{"compound": "MnBe₂", "space_group": "P6₃/mmc", "method": "r2SCAN", "largest atomic moment [μB]": 3.06, "magnetisation [T]": 0.00, "size of the spin polarisation at Fermi level [%]": 0.0, "lead of parallel spins over the best other order [meV per magnetic atom]": -225.9}
{"compound": "CsPuCl6", "space_group": "Pmmn", "method": "r2SCAN", "remark": "the magnetic order is undecided", "largest atomic moment [μB]": 3.14, "magnetisation [T]": 0.00, "lead of parallel spins over the best other order [meV per magnetic atom]": 0.0}
{"compound": "Li₂MnP", "space_group": "P4/nmm", "method": "r2SCAN", "largest atomic moment [μB]": 3.48, "magnetisation [T]": 0.00, "size of the spin polarisation at Fermi level [%]": 0.0, "lead of parallel spins over the best other order [meV per magnetic atom]": -331}
{"compound": "BiCuF₆", "space_group": "R3̄", "method": "r2SCAN", "largest atomic moment [μB]": 1.18, "magnetisation [T]": 0.00, "lead of parallel spins over the best other order [meV per magnetic atom]": -34}
{"compound": "SrOs2O6", "space_group": "Pmma", "method": "r2SCAN", "largest atomic moment [μB]": 0.87, "magnetisation [T]": 0.00, "lead of parallel spins over the best other order [meV per magnetic atom]": -173}
{"compound": "Mn₄WN₅", "space_group": "P6₃/mmc", "method": "r2SCAN", "largest atomic moment [μB]": 3.66, "magnetisation [T]": 0.00, "size of the spin polarisation at Fermi level [%]": 0.0, "lead of parallel spins over the best other order [meV per magnetic atom]": -132}
{"compound": "Ca₄Fe₄O₁₁", "space_group": "Pm", "method": "r2SCAN", "largest atomic moment [μB]": 3.67, "magnetisation [T]": 0.00, "lead of parallel spins over the best other order [meV per magnetic atom]": -179.2}
{"compound": "ZrCo₂Be", "space_group": "R3̄m", "method": "PBE", "largest atomic moment [μB]": 0.44, "magnetisation [T]": 0.00, "size of the spin polarisation at Fermi level [%]": 0.0, "lead of parallel spins over the best other order [meV per magnetic atom]": 0.0}
{"compound": "YbBiO4", "space_group": "Fddd", "method": "r2SCAN", "remark": "the magnetic order is undecided", "largest atomic moment [μB]": 0.91, "magnetisation [T]": 0.00}
{"compound": "CsFe2P5O16", "space_group": "Pc", "method": "r²SCAN+U", "largest atomic moment [μB]": 4.05, "magnetisation [T]": 0.00, "lead of parallel spins over the best other order [meV per magnetic atom]": -11}
{"compound": "LiEuGaS3", "space_group": "C2/m", "method": "r2SCAN", "remark": "the magnetic order is undecided", "largest atomic moment [μB]": 6.87, "magnetisation [T]": 0.49, "lead of parallel spins over the best other order [meV per magnetic atom]": 0.0}
{"compound": "MnRh", "space_group": "Pm3̄m", "method": "r2SCAN", "remark": "the magnetic order is undecided", "largest atomic moment [μB]": 3.90, "magnetisation [T]": 0.00, "size of the spin polarisation at Fermi level [%]": 0.0, "lead of parallel spins over the best other order [meV per magnetic atom]": -1, "expt.": "MnRh (tetragonal CuAu (L1_0) type, P4/mmm): ordered moment = 2.3 μB (for Mn, 77 K, neutron diffraction)"}